Q: What does HSE give for tetragonal PbTe2 in I4/mcm, no. 140?
A: The computed band gap is 0.00 eV.

Q: What does WC give for cubic barium aluminum tantalate in Fm-3m, no. 225 (under an applied pressure of 10 GPa)?
A: The computed band gap is 3.68 eV.

Task: estimate the HSE12 result for trigonal Pb2GeSSe5 in P3m1, no. 156.
Answer: computed band gap 0.00 eV

Task: estimate the DFT-LDA result for cubic ordered Hf0.25Ti0.75P in Pm-3m, no. 221.
Answer: computed band gap 0.00 eV

Q: What does HSE give for cubic Ni3Pd in Pm-3m, no. 221 (constrained to the Ni3Fe lattice)?
A: The computed band gap is 0.00 eV.

Task: estimate the HISS result for tetragonal CoAuSn4 in P4/mmm, no. 123.
Answer: computed band gap 0.00 eV

Q: What does SOGGA11 give for rhombohedral Pb3GeSe4 in R-3m, no. 166 (constrained to the Pb3SnSe4 lattice)?
A: The computed band gap is 0.00 eV.

Q: What does HSEsol give for rhombohedral Rh2PtNiAl4 in R-3m, no. 166 ([1-100], [0001] shear strain component = +1.5%)?
A: The computed band gap is 0.00 eV.

Task: estimate the HSE result for tetragonal Al3BN2P2 in P-4m2, no. 115.
Answer: computed band gap 1.13 eV

Task: estimate the r²SCAN+D3(BJ) result for trigonal TiSn3S6Te2 in P3m1, no. 156 (-4.5% [11-20] uniaxial strain).
Answer: computed band gap 0.00 eV

Q: What does DD-PBE0 give for orthorhombic H5NI2 in Imm2, no. 44?
A: The computed band gap is 5.85 eV.

Q: What does HISS give for tetragonal ReGaSi in P4/nmm, no. 129?
A: The computed band gap is 0.88 eV.